First-principles data

formula, symmetry, expt., method, remark, result
Ta2NbFe8Ga, P3m1, -, r2SCAN meta-GGA, -, Ta 5d PDOS per atom integrated over occupied states 4.1; occupied Ta 5d band centre relative to EF -2.67 eV; Nb 4d PDOS per atom integrated over occupied states 4.4; occupied Nb 4d band centre relative to EF -2.60 eV; Fe 3d PDOS per atom integrated over occupied states 6.8; occupied Fe 3d band centre relative to EF -2.61 eV
Pr2TiO5, Pnma, -, r2SCAN meta-GGA, -, Pr 5d PDOS per atom integrated over occupied states 1.2; occupied Pr 5d band center relative to the valence band maximum -2.23 eV; Ti 3d PDOS per atom integrated over occupied states 2.0; occupied Ti 3d band center relative to the valence band maximum -2.79 eV; O 2p PDOS per atom integrated over occupied states 4.9; occupied O 2p band center relative to the valence band maximum -1.76 eV
Tl2VIBr5, Imm2, -, r2SCAN+U+rVV10, -, energy above hull (E_hull) 66 meV/atom; volumetric mass density 5.95 g/cm³; DFT+SOC formation energy -0.789 eV/atom
Sc3Zr3PdTe2, P-62m, -, r2SCAN meta-GGA, -, Re εr at 633 nm wavelength -0.17; ε2 at 633 nm 21
SrCaSb, I4/mmm, -, r2SCAN+rVV10, -, energy separation ΔE to the next valence band 1.69 eV
Li2CoCrS4, C2/m, -, r2SCAN meta-GGA, -, Bader volume averaged over Li sites 3.5 Å^3; Bader volume averaged over Co sites 9.3 Å^3; Bader volume averaged over Cr sites 9.3 Å^3; Bader volume averaged over S sites 23.6 Å^3
HfTiCu2Sn4, P4mm, -, r2SCAN meta-GGA, -, Bader volume averaged over Hf sites 16.0 Å^3; Bader volume averaged over Ti sites 12.5 Å^3; Bader volume averaged over Cu sites 14.8 Å^3; Bader volume averaged over Sn sites 23.9 Å^3
C6H14N4S2, P-1, -, HSE06 hybrid DFT, -, calculated smallest valence-to-conduction band separation at the same k-point 5.60 eV; calculated energy gap including spin-orbit interaction 5.56 eV
zinc-blende gallium arsenide, -, band gap 1.35 eV (cubic), r2SCAN + spin-orbit coupling, -, r2SCAN Eg w/ SOC 0.86 eV
Hf2TiFe2Pd2As4, Pm, -, r2SCAN meta-GGA, -, "bare plasma frequency ωpl 1.26 eV; root-mean-square Fermi velocity 2.56 ×10⁵ m/s; product of resistivity and mean free path 82.8 ×10⁻¹⁶ Ω m²; ωp,min 0.76 eV; plasma frequency along the direction where it is highest 1.54 eV; figure of merit ρλ along the optimal transport axis 56.5 ×10⁻¹⁶ Ω m²"
HfFeSb, F-43m, -, r2SCAN meta-GGA, -, Re εr at 633 nm wavelength 17; ε2 at 633 nm 13
CsK3Zn2H8, P-3m1, -, r2SCAN + spin-orbit coupling, -, spin splitting of the valence band 0.00 meV; spin-splitting parameter α of the valence band 0.00 eV Å; conduction band spin-splitting energy 0.00 meV; conduction-band spin-splitting constant α 0.00 eV Å
SrMgZnSi2, I-4m2, -, r2SCAN meta-GGA, "metallic, and in good metals electrons carry most of the heat", "κe (Wiedemann–Franz, 300 K) 17 W/m-K; ratio of bulk modulus to shear modulus 1.37; speed of longitudinal sound waves 5.72 km s⁻¹; transverse speed of sound 3.48 km s⁻¹; average elastic wave velocity vm 3.84 km s⁻¹; Debye temperature 417 K; κL,min 0.94 W/m-K"
C14H13N3O, P21, -, r2SCAN+rVV10, -, electric field gradient (EFG) Vzz at oxygen nuclei 17.3 ×10²¹ V/m²; asymmetry parameter of the electric field gradient at O 0.67; size of the O NMR quadrupolar coupling CQ 10.7 MHz; highest nuclear quadrupole resonance frequency of oxygen 2.99 MHz
La2TcPt3Si4, P-4m2, -, r2SCAN meta-GGA, -, unscreened free-electron (Drude) plasma energy 3.39 eV; minimum unscreened plasma energy over polarizations 1.84 eV; position of the lowest plasmon resonance 16.25 eV; solar absorptance of an opaque sample 47 %; T_lum (film thickness 10 nm) 26 %; bandwidth of hyperbolic dispersion 0.00 eV
NaAgPuI6, P312, -, r2SCAN+rVV10, -, Pu–I nearest-neighbor distance 3.00 angstrom; Ag–I nearest-neighbor distance 3.03 angstrom; Na–I nearest-neighbor distance 3.15 angstrom
YbPd2As2, I4/mmm, -, r2SCAN meta-GGA, -, Fermi-level density of states g(EF) in the presence of SOC 0.73 per eV per atom
Ca2RhCuSn4, Amm2, -, r2SCAN meta-GGA, -, single-crystal elastic constant C44 26.5 GPa; single-crystal elastic constant C55 18.5 GPa; single-crystal elastic constant C66 54.1 GPa
MgV6O15, Cm, -, r2SCAN+U, -, partial DOS of V 3d states at EF per eV and V atom 0.14; partial DOS of O 2p states at EF per eV and O atom 0.016
CoTi3Se6, R-3, -, r2SCAN meta-GGA, -, shear modulus 44.7 GPa; Young's modulus 107 GPa; transverse contraction ratio 0.20; volumetric mass density 5.64 g/cm³; hydrostatic bulk modulus 59.6 GPa; universal anisotropy index A^U 0.22
Ruddlesden–Popper bilayer strontium ruthenate, Ccce, -, r2SCAN meta-GGA, -, partial DOS of Sr 4d states at EF per eV and Sr atom 0.030; partial DOS of Ru 4d states at EF per eV and Ru atom 0.93; partial DOS of O 2p states at EF per eV and O atom 0.13
Hf4NiZn3, P4/mmm, -, r2SCAN meta-GGA, -, single-crystal elastic constant C11 172 GPa; single-crystal elastic constant C12 106 GPa; single-crystal elastic constant C13 113 GPa; single-crystal elastic constant C33 157 GPa; single-crystal elastic constant C44 70.1 GPa; single-crystal elastic constant C66 71.2 GPa
KBaAuS2, P2/c, -, HSE06 hybrid DFT, -, calculated smallest valence-to-conduction band separation at the same k-point 3.35 eV; calculated energy gap including spin-orbit interaction 3.05 eV; calculated SOC-corrected minimum direct gap 3.26 eV
Yb3H8, P-31m, -, r2SCAN meta-GGA, -, E_f -0.62 eV/atom